First-principles data

Formula	Space group	Case	Method	Remark	Result
Ti_Ta in TaSi2(10-12) (Si-terminated, site depth 1.2 Å)	-	-	BEEF-vdW on rescaled rev-vdW-DF2 geometries	the same calculation in rev-vdW-DF2 missed its lab check on pure metals	reaction energy ΔE for host + Ti(s) → Ti-substituted host + Ta(s) -0.37 eV; segregation energy E_seg with respect to the same type of site at a depth of 4.2 Å (negative if this site is favoured) -0.20 eV
AlH3I adsorbed on Al-terminated Al3Ta(110)	-	-	optB88-vdW//rev-vdW-DF2	the same calculation in rev-vdW-DF2 missed its lab check	formation energy relative to Al(s), HI(g) and H2(g) -2.56 eV
zinc blende Al0.75Sc0.25N doped with 25% Ga on the cation sites	-	stress-free, one quasi-random Al24Sc12Ga12N48 cell	r2SCAN+rVV10	-	volume/cation 23.10 Å³
HCN on Cu(111)	-	-	rev-vdW-DF2	this method missed its lab check	adsorbate binding energy (negative = attractive) -0.36 eV; formation energy relative to CH4(g), NH3(g) and H2(g) 2.85 eV
BF(OH)2(aq) + H2O = BF(OH)3⁻ + H⁺	-	-	r2SCAN-D4/SMD//B3LYP-D4 with no outer waters and a literature proton hydration energy	the same calculation in ωB97M-V/SMD missed its lab check; the method's mean absolute error on like measurements is 4.0 log units	−log K_a at 25 °C 6.5
Hf(NMe2)4 adsorbed on bare Si0.5Ge0.5(100), with buckled dimers (p(2×2))	-	coverage 0.82 per nm², intact	rev-vdW-DF2//r2SCAN+rVV10	the same calculation in r2SCAN+rVV10 missed its lab check; one random arrangement of the alloy; a bond of the surface opens	electronic adsorption energy ΔE_ads, exothermic negative -3.53 eV
gas-phase dissociation HfCp2Cl⁺ → HfCpCl⁺ + Cp	-	-	ωB97M-V//ωB97X-D3(BJ)	not checked against measurements	dissociation energy D_0 5.20 eV
Al3Sc intermetallic	Pm-3m	coherent (111) twin boundary, under 2% compressive biaxial strain in the plane	RPBE on r2SCAN geometries	not checked against measurements	planar fault energy 95.3 mJ/m²
beta-Si3N4	P63/m	C on N's site next to O on N's site, charge 0, on the N site with 3 Si at 1.73 to 1.74 Å and the N site with 3 Si at 1.73 Å	r²SCAN	such values missed their lab check	N 1s E_B(defective) − E_B(pristine) in the initial-state picture for an atom 4.1 Å from the defect centre -0.26 eV
gas-phase dissociation MoCp2Cl → MoCpCl + Cp	-	-	B2GP-PLYP-D3(BJ)//ωB97X-D3(BJ)	not checked against measurements	bond cleavage energy at 0 K 3.84 eV
Pca2_1 HfO2 (101) slab in vacuum (12 cation layers)	-	polar axis c, bare	r2SCAN+rVV10	not checked against measurements; it may have no barrier to the lower form; only metastable	layer-averaged cation Bader charge (cation layer 1, numbered from the positive face of the polarisation) 2.57 e; layer-averaged cation Bader charge (cation layer 2, numbered from the positive face of the polarisation) 2.64 e; layer-averaged cation Bader charge (cation layer 3, numbered from the positive face of the polarisation) 2.66 e; layer-averaged cation Bader charge (cation layer 4, numbered from the positive face of the polarisation) 2.66 e; layer-averaged cation Bader charge (cation layer 5, numbered from the positive face of the polarisation) 2.66 e; layer-averaged cation Bader charge (cation layer 6, numbered from the positive face of the polarisation) 2.66 e
aqueous reaction between the OH⁻ anion and Si(OH)3-F that breaks the Si–F bond	-	3 further explicit waters, etchant at 1 mol/L, associative path	r2SCAN-D4/SMD//B3LYP-D4	this method missed its lab check	Gibbs free energy of the reactant complex relative to the separated reactants at 25 °C -28.9 kJ/mol; free energy of activation from the separated reactants to the first transition state at 25 °C (Si–O bond formation with 2 hydrogen transfers) 15.8 kJ/mol; ΔG of the adduct intermediate with respect to the separate reactants at 25 °C -18.9 kJ/mol; Gibbs free energy change ΔG on going from the separated reactants to the second TS (Si–F scission) at 25 °C -12.4 kJ/mol; product-complex free energy at 25 °C, referenced to the free reactants -44.7 kJ/mol
tetragonal (P42/nmc) Hf0.5Zr0.5O2 with Mn on 9.38% of the cation sites and compensating vacancies on 4.69% of the O sites	-	stress-free, one quasi-random Zr15Hf14Mn3O61 cell	r2SCAN+rVV10	the tetragonal cell is distorted, and is tetragonal only on average; an electronic state is unsure	effective coordination number of manganese 5.5; average bond length of Mn 2.203 Å; effective coordination number of hafnium 6.7; average bond length of Hf 2.130 Å; effective coordination number of zirconium 6.8; average bond length of Zr 2.153 Å
Si(100)-(2×1), with one H on each dimer atom	-	reaction Si-H* + BCl3 → Si-BCl2* + HCl (ligand exchange on a hydrogen-ended surface), 1.18 nm² cell	r2SCAN+rVV10	-	d(H–Cl) at the TS (bond formed) 1.56 Å; d(B–Si) at the TS (bond formed) 2.16 Å; TS bond length of the Si–H bond that is cleaved 1.91 Å; TS bond length of the B–Cl bond that is cleaved 2.33 Å; lower-bound estimate of the transition structure's imaginary frequency 673 cm^-1
CaNiGe2 (calcium nickel germanide)	Cmcm	r2SCAN structure, axes c < a < b	HSE06	-	ballistic-limit conductance per cross-sectional area, current crossing the (111) plane 0.571 ×10¹⁵ S/m²
ZnO (zinc oxide)	-	oxygen-site nitrogen (N_O), net spin 1 μB at charge 0 and 0 μB at charge -1	HISS	this level is far from its measurements	offset ΔQ of the potential energy curve minima for charge states 0 and -1 2.29 amu^½ Å; largest single-atom relaxation between charge states 0 and -1 0.18 Å
underdense amorphous InGaZnO4 of density 5.24 g/cm³	-	Ga atom (bonded to 4 O at 1.81 to 1.87 Å) (the lower in coupling of 2 such), defect-free, quenched sample 5	HSE06 on r2SCAN geometries	such values missed their lab check; a learned potential made the glass	⁷¹Ga quadrupole coupling C_Q (eQV_zz/h) -5.7 MHz
fluorinated (111) facet of bixbyite In2O3 carrying 3.4 F per square nanometre	-	reaction In(Me2amd)3* → In vacancy + In(Me2amd)3(g) (Me2amd = N,N'-dimethylacetamidinate) at a top In atom (originally bonded to 3 O and 3 F), 1.78 nm² cell	r2SCAN+rVV10	not checked against measurements; a state may be metastable	etch product desorption energy 3.57 eV
gas-phase DEA channel AlH(NH3) + e⁻ → Al(NH3)⁻ (as loosely bound fragments) + H	-	-	r2SCAN-D4//ωB97X-D3(BJ)	not checked against measurements	0 K thermochemical threshold energy 2.70 eV
4H-SiC	-	diffusion of interstitial gallium, path: the lowest for long-range travel within one plane, charge +1	PBEsol	a rival form or path lies close; not checked against measurements	lowest principal component of the activation elastic dipole tensor, transition state minus the orientation average of the ground state (positive if the crystal expands) -0.7 eV; middle eigenvalue of ΔP = P_saddle − ⟨P_ground state⟩, with ⟨ ⟩ the average over orientations (positive for lattice expansion) 1.6 eV; largest eigenvalue of ΔP_ij = P_ij(saddle) − ⟨P_ij(ground state)⟩ averaged over orientations (positive for lattice expansion) 6.7 eV
amorphous In-Ga mixed oxide with a molar In-to-Ga ratio of 1:5	-	O atom (bonded to 1 In and 2 Ga at 1.88 to 2.13 Å) (the higher in coupling of 2 such), defect-free, quenched sample 2	r2SCAN with semicore states	such values missed their lab check; a learned potential made the glass	¹⁷O quadrupolar coupling constant C_Q 6.40 MHz
the reaction cyclo[C(C)CCHCHCH]* → CCHCHCHCC* on Rh(211)	-	-	RPBE//rev-vdW-DF2	not checked against measurements	ΔE_r (each adsorbed species calculated separately) -0.54 eV
[MoO3(H3SiO4)2(H2O)]2− in water	-	distorted octahedral, singlet, ligand bound by 2 O, protonated at O ×6; ligand, in any protonation state: silicate	ωB97M-V/SMD//B3LYP-D4 with no outer waters	-	IAO-derived charge on the molybdenum atom 1.82 e; average IAO charge per H3SiO4 ligand -0.76 e; net charge on the water ligand from IAO population analysis 0.04 e; IAO charge q(O_oxo), mean per ligand -0.79 e; most positive H atomic charge (IAO) 0.421 e
bare Mo(110)	-	reaction [C5H7O2]* + Mo(cht)(CO)3 → [C5H7O2]Mo(cht)(CO)2* + CO (Mo(cht)(CO)3 = tricarbonyl(cycloheptatriene)molybdenum) at a full inhibitor layer of acetylacetone (enol) (bound by Hacac → C5H7O2* + ½ H2; 3.3 per nm²), 1.54 nm² cell	r2SCAN+rVV10	not checked against measurements	E(adsorbed products) − E(separated reactants) 1.55 eV; overall reaction energy, separated reactants to separated products 1.56 eV
P adsorbed atomically on IrSi(011) with Si termination (axes b < a < c)	-	-	optB88-vdW//rev-vdW-DF2	the same calculation in rev-vdW-DF2 missed its lab check	formation energy with PH3(g) and H2(g) as reference states -0.62 eV
Nb	Im-3m	Ru solute–vacancy exchange jump into a neighboring Nb site, 2.86 Å jump with fractional vector 0.5, 0.5, 0.5	r²SCAN	not checked against measurements	migration energy E_m 1.35 eV
diffusion of the Co self-interstitial along the coincidence interface of Si-terminated CoSi2(111) with Ti(0001)	-	matched at 7:12 surface cells, rotated by 10.9°, Ti strained by -2.2% and -2.2%	PBEsol	the same calculation in r2SCAN missed its lab check; an idealized interface; the defect probably lies lower away from the interface; not relaxed in its magnetic state; the interface was relaxed in a higher electronic state	defect segregation energy with respect to bulk CoSi2 (negative = bound) 0.01 eV
uncovered MgO(100) substrate	-	one impact of a neutral 35 eV Ar atom, incident along the normal, on a line that passes 1.09 Å from O at the top and 1.11 Å from Mg at the top, slab at 0 K, depths below the host's highest atom, negative above it	r2SCAN molecular dynamics	the total energy wasn't well conserved; one trajectory, not a mean	kinetic energy (KE) of the substrate atoms at a simulation time of 0.7 fs 0.00 eV; kinetic energy (KE) of the substrate atoms at a simulation time of 5.5 fs 0.00 eV; kinetic energy (KE) of the substrate atoms at a simulation time of 10.4 fs 0.00 eV; kinetic energy (KE) of the substrate atoms at a simulation time of 15.2 fs 0.02 eV; kinetic energy (KE) of the substrate atoms at a simulation time of 20.3 fs 0.58 eV; kinetic energy (KE) of the substrate atoms at a simulation time of 24.6 fs 4.95 eV
H interstitial in amorphous In-Ga-O (In:Ga = 1:1)	-	180-atom sample no. 2	DD-PBE0	a learned potential made the glass; not checked against measurements	thermodynamic transition level (+1/-1) below E_C (most favorable site per charge state, only hydride configurations at q = -1) -0.67 eV; E_C − ε(+1/-1) with each charge state at its lowest-energy site -0.50 eV
amorphous Ga-Zn mixed oxide with a molar Ga-to-Zn ratio of 1:5	-	Zn atom (neighbours O at 1.86, 1.88 and 1.92 Å; nearest metal Ga at 2.72 Å; 2.29 Å from the defect) at an O vacancy (charge +1; the missing O was bonded to 1 Ga and 3 Zn; nearest metals Ga at 1.8 Å, Zn at 2.3 Å, Zn at 2.3 Å, Zn at 2.4 Å and Zn at 3.5 Å)	r²SCAN	not checked against measurements; a learned potential made the glass; the isotropic part lacks core polarization; this form is never the stable one in HSE06	A_iso(⁶⁷Zn) -3.9 MHz; ⁶⁷Zn HFC tensor principal value of least magnitude 2.1 MHz; ⁶⁷Zn HFC tensor principal value of intermediate magnitude -6.7 MHz; ⁶⁷Zn hyperfine principal value (largest in magnitude) -7.3 MHz
dissociative electron attachment to gas-phase MnO3Cl yielding MnO2Cl⁻ + O	-	-	r2SCAN-D4//ωB97X-D3(BJ)	not checked against measurements; the double hybrid and the other functionals disagree; a ground state's spin is unsure	0 K thermochemical threshold energy 0.83 eV
CH adsorbate layer on the mixed Mo–N termination of β-Mo2N(001)	-	1.08 nm² cell	optB88-vdW//rev-vdW-DF2	not checked against measurements; the surface itself rearranges; lies above a mixture of thinner and denser layers in rev-vdW-DF2	ΔE_f per adsorbate at 9.3 nm^-2 vs. CH4(g) and H2(g), mean 1.36 eV